Neutral V_Nb (next to 6 N) in hexagonal Nb₂CN (#187) (32-atom cell) was studied in PBEsol+D3(BJ)-ATM, where its density of states N(E) averaged over approximately EF ± 0.4 eV equals 0.397 states/eV per atom.